First-principles data

| Compound | Symmetry | System | Theory | Remark | Result |
|---|---|---|---|---|---|
| gallium zinc oxide (amorphous, 1 Ga per 2 Zn) | - | Zn atom (bonded to 3 O and 1 H; to 4 O without the defect; 1.66 Å from the defect) at interstitial H (charge -1; as H on metal; nearest metals Zn at 1.6 Å, Zn at 1.7 Å, Zn at 2.3 Å, Zn at 2.5 Å and Ga at 2.9 Å) | r2SCAN | not checked against measurements; a learned potential made the glass; usually not the lowest form at this charge; without the cell's charged background, about 0.2 eV higher per unit of positive charge; with the core hole its sign may differ | initial-state zinc 1s core-electron binding energy minus its mean value in the film without defects 0.56 eV; ΔEB(Zn 1s, initial state) with respect to the same site in the defect-free cell 0.07 eV |
| cluster-model (Si10, H-capped, (100)-like) edge Si(OH)F-Si bond under oxidation by H2O2 with HF in aqueous solution | - | 3 further explicit waters, etchant at 1 mol/L, its parts already together, multistep oxidation | r2SCAN-D4/SMD//B3LYP-D4 | this method missed its lab check | Gibbs free energy of activation ΔG‡ at 25 °C for the greatest climb from the reactants or any previously reached minimum 45.0 kJ/mol; log10 of the Eyring rate constant per bond (s⁻¹) at 25 °C and 1 M preassociated etchant 4.9 |
| rhombohedral BaTiO3 | R3m | W on Ba's site | r2SCAN with HSE06 band edges | spin-orbit coupling matters here, and is left out; less sure for a partly filled d or f shell; the host's gap is unsure | charge-state transition level (3+/4+) referenced to the VBM 2.79 eV; charge-state transition level (3+/4+) under the CBM 1.17 eV; charge-state transition level (2+/3+) referenced to the VBM 3.06 eV; charge-state transition level (2+/3+) under the CBM 0.90 eV |
| AlN | - | Sc_Al–Va_N pair, charge +2, spin 1/2, about Cs symmetry, nucleus: Al with 3 N at 1.82 to 1.84 Å, 3.25 Å from the atom with the most spin, mean of 2 alike | HSE06 | the isotropic part lacks core polarization | aluminum-27 A-tensor principal value closest to zero 31.8 MHz; aluminum-27 A-tensor principal value ranked second by magnitude 32.2 MHz; largest-magnitude principal component of A(²⁷Al) 70.0 MHz |